Simulation summary

Crystal & Symmetry & Case & Functional & Remark & Surface energy σ [J m-2] \\
\hline
La32N31S & Pm-3m & (100) surface & r2SCAN & - & 0.61 \\
MoN$_2$ (molybdenum dinitride) & No. 187 & (10$\bar{1}$2) slab & r2SCAN & may be polar & 2.49 \\